With DFT-r2SCAN, we obtain for Zn₂B₂O₅ in Imm2 a magnetic moment of 0.00 μB per atom.
Calculations on perovskite YScO₃ with DFT-PBE yield a magnetic moment of 0.00 μB per atom.
Calculations on AgSn3SbTe5 in R3m with r2SCAN+rVV10 yield a magnetic moment of 0.00 μB per atom.
Calculations on Hg2Sb2O7 in Fd-3m with DFT-r2SCAN yield a magnetic moment of 0.00 μB per atom.
Calculations on Fe₈GeSi₃O₁₆ in P-4m2 with r2SCAN+U yield a magnetic moment of 0.00 μB per atom.
Calculations on BiOF in R-3m with r2SCAN+D4 yield a magnetic moment of 0.00 μB per atom.
With DFT-PBE, we obtain for KEuGeS₄ in P2₁ a magnetic moment of 0.86 μB per atom.
With r2SCAN+D4, we obtain for AuCl in Cmme a magnetic moment of 0.00 μB per atom.
Calculations on Ba2NdNbO6 in C2/m with DFT-PBE (remark: 4f moments left out) yield a magnetic moment of 0.00 μB per atom.
Calculations on CsCuI₂ in I-4m2 with DFT-r2SCAN yield a magnetic moment of 0.00 μB per atom.
With r2SCAN+rVV10, we obtain for Zn₂NiF₆ in P-31m a magnetic moment of 0.00 μB per atom.
With r2SCAN+rVV10, we obtain for AlMoCl₆ in P-1 a magnetic moment of 0.00 μB per atom.